Simulation summary

formula & symmetry & system & functional & remark & result \\
\hline
a-InZnO (In:Zn = 1:5) & - & O atom (bonded to 4 Zn; 3.39 Å from the defect) at an O vacancy (charge +2; the missing O was bonded to 4 Zn; nearest metals Zn at 1.7 Å, Zn at 2.1 Å, Zn at 2.9 Å, Zn at 2.9 Å and Zn at 3.0 Å) & HSE06 on r2SCAN geometries & such values missed their lab check; a learned potential made the glass & C_Q(¹⁷O) -1.92 MHz \\
anatase TiO$_{2}$(001) ALD starting surface with 4.7 terminal hydroxyls (OH) per nm² & - & reaction O-H* + TiCl4 → O-TiCl3* + HCl (first ligand exchange), 1.28 nm² surface cell & ωB97M-V//r2SCAN+rVV10 & not checked against measurements; a more strongly bound state lies off this path & ΔE$_{ads}$ before reaction (negative if bound) -0.86 eV \\
a free-standing (011) film of 8 cation layers cut from polar orthorhombic (Pca21) HfO2 & - & polar axis c, with 1 × (3 O replaced by 2 N) on each face per 37 Å² cell & HSE06 on r2SCAN+rVV10 geometries & not checked against measurements; includes the effect of the field from its faces' net charge & excess energy normalised to surface area, averaged over both sides, taking the crystal and free NH$_{3}$ and H$_{2}$O at 0 K as zero 3.389 J m-2; energy with respect to the bulk monoclinic (P21/c) phase and isolated NH$_{3}$ and H$_{2}$O molecules at 0 K 1054.4 meV per cation \\
reaction MoH2(Cp)* → MoH2* + (Cp)* on Si-terminated tetragonal MoSi2(112) & - & - & RPBE//rev-vdW-DF2 & this method puts whole depositions too far uphill; the surface itself rearranges & reaction energy relative to isolated adsorbed species, without coadsorbate interactions 0.69 eV \\
the aqueous equilibrium [Ni(C3H4N2)(H2O)5]²⁺ + C3H4N2 ⇌ [Ni(C3H4N2)2(H2O)4]²⁺ + H2O & - & ligand, in any protonation state: imidazole & ωB97M-V/C-PCM//B3LYP-D4 with no outer waters & the same calculation in ωB97M-V/SMD missed its lab check & log₁₀ K$_{bind}$ (25 °C) 4.5 \\
diamond cubic elemental silicon & Fd$\bar{3}$m & substitutional B dopant neighboring interstitial Fe, trigonal C_3v center, charge q = 0 & RPBE at r2SCAN's lattice & further local modes may be missing & average distance between the defect B and its 4 neighbouring Si atoms in a supercell of 64 lattice sites sampled at a single k-point 2.109 angstrom \\
amorphous InGaZnO4 of low density (5.24 g/cm³) & - & Zn atom (bonded to 4 O at 1.90 to 2.22 Å), defect-free, quenched sample 7 & LAK on r2SCAN geometries & such values missed their lab check; a learned potential made the glass & ⁶⁷Zn C_Q 30.6 MHz \\
Ti(OMe)4 adsorbed on bare Mo(110) & - & non-dissociative adsorption, θ = 0.89 nm⁻² & r2SCAN+rVV10 & - & slab deformation energy 0.43 eV; distortion energy of the adsorbate, E$_{dist}$,ads 2.96 eV; interaction energy between the deformed adsorbate and the deformed surface -6.81 eV; nonlocal dispersion contribution to the adsorption energy -0.97 eV \\
Hf$_{0.5}$Zr$_{0.5}$O$_{2}$ with the monoclinic P21/c structure and 25% cationic substitution by Ge & - & zero external stress, random alloy modelled by one Hf$_{12}$Zr$_{12}$Ge$_{8}$O$_{64}$ SQS & HSE & not checked against measurements; the monoclinic phase is strongly distorted & mean high-frequency relative permittivity 4.31 \\
Si at the (10-12)[1-210] symmetric tilt grain boundary in hcp Ru & - & substituting on the most compressed Ru site, one solute atom per 0.69 nm² & r²SCAN & this method missed its lab check & impurity segregation energy with respect to the substitutional position in bulk Ru (negative = attractive) -1.07 eV \\
WC & P-6m2 & Cu migration by the vacancy mechanism, on C's site, paired with a vacancy of C, rich limits set by the pure elements or spontaneous vacancies, ignoring other compounds & PBEsol on r2SCAN geometries & the same calculation in r2SCAN missed its lab check; diffusion in real samples may be far faster & W-rich activation energy for diffusion via equilibrium vacancies 4.34 eV; C-rich activation energy for diffusion via equilibrium vacancies 4.83 eV \\
cubic ordered InAs$_{0.25}$P$_{0.75}$ & P$\bar{4}$3m & Se incorporated on the P sublattice, chemically ordered alloy, elemental reservoirs (Δμ$_{i}$ = 0 for all species) & r2SCAN+rVV10 with HSE06 band edges & not checked against measurements & defect formation enthalpy with the Fermi energy at midgap -0.76 eV; energetically most favorable charge state, Fermi level halfway between VBM and CBM 1 e \\
elementary step HCOO* + * → HCO* + O* on Rh(111) & - & - & harmonic transition-state theory on optB88-vdW//rev-vdW-DF2 & the same calculation in rev-vdW-DF2 missed its lab check on barriers & log10 k$_{f}$(200 °C) in s⁻¹ 0.2; log10 k$_{f}$(300 °C) in s⁻¹ 2.3; log10 k$_{f}$(400 °C) in s⁻¹ 3.8; log₁₀(k_−1/s⁻¹), reverse step, per site with θ = 1 for each reacting adsorbate, T = 300 °C 5.2 \\
interstitial H near the interface of Hf$_{0.5}$Zr$_{0.5}$O$_{2}$/SiO$_{2}$ on Si(001) & - & 4.8 Å into the amorphous Hf0.5Zr0.5O2 from interface 2, the first interface of SiO2 with Hf0.5Zr0.5O2, bonded to 1 O at charge +1, bonded to 1 Hf + 2 Zr at charge -1, Fermi level at the VBM of Si, against H2 molecules & r²SCAN & one site in one model; not checked against measurements & ΔH$_{f}$ (q = +1) 0.55 eV; ΔH$_{f}$ (q = -1) 0.46 eV \\
interstitial H in amorphous In-Ga oxide (In:Ga = 1:5) & - & 180-atom sample no. 3, Fermi level at the conduction band minimum, against ½H2 & r²SCAN & a learned potential made the glass; not checked against measurements & lowest defect formation energy over all sites, charge state +1 -1.22 eV; E$_{form}$ at the most stable site (q = -1, hydride only for q = -1) 0.87 eV \\
amorphous In-Ga-Zn oxide (In:Ga:Zn = 1:1:4) & - & O atom (bonded to 1 In and 3 Zn; 3.32 Å from the defect) at an O vacancy (charge +2; the missing O was bonded to 1 In, 1 Ga and 1 Zn; nearest metals In at 2.3 Å, Zn at 2.5 Å, Ga at 2.7 Å, In at 3.4 Å and In at 3.5 Å) & r²SCAN & not checked against measurements; a learned potential made the glass; without the cell's charged background, about 0.2 eV higher per unit of positive charge; with the core hole its sign may differ & initial-state oxygen 1s core-electron binding energy minus its mean value in the film without defects 0.41 eV; initial-state oxygen 1s core-electron binding energy minus that of the same atom without the defect 0.28 eV \\